Simulation summary

| Formula | Case | Functional | Remark | Log10 of the reaction probability per collision from the gas (300 °C, if the layer doesn't block it) |
|---|---|---|---|---|
| surface reaction H2(ad) → 2 H(ad) on Ru(0001) with coadsorbed C2H5 (3.9 nm⁻²) | A = 1.02 nm² | harmonic transition-state theory on RPBE//rev-vdW-DF2 | any barrier to entering the layer is left out | -1.3 |
| reaction HI* → H* + I* on Rh(111) precovered with 1.9 (Cp) per nm² | A = 1.57 nm² | harmonic transition-state theory on RPBE//rev-vdW-DF2 | any barrier to entering the layer is left out; the saddle is mainly another motion than the bond's breaking | -3.8 |